Simulation summary

According to r2SCAN+rVV10, hydroxylated monoclinic ZrO<sub>2</sub> (-111) slab, 4.5 bridging OH per nm², 4.5 OH per nm² replaced by F (surface area of 1.33 nm² per cell) (remark: from a provisional projection) has a F-Zr ICOHP (avg.), added F attached to 2 Zr of -3.54 eV and a mean F-Zr bond order (ICOBI) for added F bonded to 2 Zr of 0.39.